Compound & Space group & System & Functional & Result \\
\hline
MgZnO2 & R-3m & - & PBE+D3(BJ) & Voigt–Reuss–Hill shear modulus 84.92 GPa; Hill-averaged Young's modulus 215.7 GPa; ΔE (vs. I$\bar{4}$2d phase) -94.42 meV per atom \\
Cs$_2$InBiF$_6$ & Fm$\bar{3}$m & - & PBEsol+D3(BJ) & effective mass of electrons 0.38 m_0 \\
Pb$_2$SnZn$_2$S$_5$ & R3m & - & GGA-PBEsol & formation enthalpy -0.48 eV/atom \\
BiSbTe3 & C2/m & C2/m order with 67% unlike pairs & PBE+D3(BJ) & ρ 7.314 g/cm3; average nearest-neighbor distance 3.043 Å; lattice parameter along the a axis 20.16 Å; length of lattice vector b 4.320 Å; lattice constant c 7.496 Å; cell angle beta (conventional cell) 97.03 degrees \\
cubic Laves phase LaAl$_2$ & Fd$\bar{3}$m & - & GGA-PBEsol & V/N 21.8 A^3/atom \\
layered Li$_2$MnO$_3$ & C2/m & +1.6% uniaxial strain along [010] & WC & net magnetic moment μ 0.00 μB per atom \\
ZrNbCN & P4/mmm & +3.6% biaxial strain in the (001) plane & DFT-LDA & density of states within about 0.2 eV of the Fermi energy 0.380 states/eV per atom; Fermi velocity averaged over the Fermi surface 7.561 10⁵ m/s \\
CaF2-type PtAl$_2$ & - & - & GGA-PBE & wavenumber of the lowest-lying optical phonon at the Brillouin zone centre (negative if imaginary) 229.0 1/cm \\